First-principles data

r2SCAN+rVV10 gives the band of the rock of CH3 bonded to C (mixed with the twist of CH2 bonded to C and Si; wag of CH2 bonded to C and Si; the higher in wavenumber of 2 such; one mode per cell) at the reacting site before the step O-H* + O-Si(nPr)Cl2* → (O)2Si(nPr)Cl* + HCl (earlier: Si(nPr)Cl3 binds at O-H and loses Cl as HCl) on amorphous SiO2 with 4.1 OH/nm² (slab model with a cell area of 1.5 nm²) (remark: one small patch, and a learned potential made the glass) a share of the named motion in the band of 32 %.